* MoRu2Al (Fm-3m): r²SCAN formation energy -0.36 eV/atom
* Hf2S (No. 194), under biaxial strain of -0.8% in the (0001) plane: PBE strain perpendicular to the (0001) plane 0.568 %
* CN5Ti6 (No. 12), under biaxial strain of +1% in the (100) plane: MACE-MPA-0 (machine-learned potential) energy relative to the unstrained structure 3.248 meV per atom, ⟨σ∥⟩ (tension positive) 5.365 GPa
* N2TaW (No. 156), under biaxial strain of -1.6% in the (0001) plane: r2SCAN+rVV10 density of states within about 0.2 eV of the Fermi energy 0.588 states/eV per atom
* rock-salt MgTe: CHGNet 0.3.0+D3(BJ) (machine-learned potential) VRH shear modulus G 16.92 GPa, isotropic Young's modulus in the Voigt–Reuss–Hill (VRH) scheme 46.55 GPa, isotropic Poisson ratio (VRH) 0.375, longitudinal wave speed cL in a polycrystal 4.126 km s⁻¹, vt (polycrystal) 1.843 km s⁻¹, ΘD (elastic) 210.8 K
* monoclinic Li2MnO3: PBE+U magnetic moment 0.50 Bohr magnetons per atom
* Cr2MgS4 (No. 227), fixed CdCr2S4 cell: LAK maximum spin magnetic moment on a single atom 3.075 μ_B
* Mg4O8TiZr (No. 12), uniaxial strain ε = +1.5% along [001]: MACE-MPA-0+D3(BJ) (machine-learned potential) energy relative to the unstrained structure 1.884 meV per atom, stress along the uniaxial loading direction (positive for tension) 3.470 GPa